Computed values

- LiBiOS (P4/nmm): r2SCAN+rVV10 hole mass in the heaviest direction 5.27 mₑ, density-of-states mass of the holes 0.93 mₑ, holes' distance to the next band at their edge 0.05 eV, holes' least distance to the next band, among the states near their edge 0.00 eV, mean hole mass within the layers 0.10 mₑ
- TlFeS2 (C2/m): r2SCAN+rVV10 hole mass in the heaviest direction 4.55 mₑ, holes' distance to the next band at their edge 0.32 eV, electrons' least distance to the next band, among the states near their edge 0.00 eV, holes' least distance to the next band, among the states near their edge 0.06 eV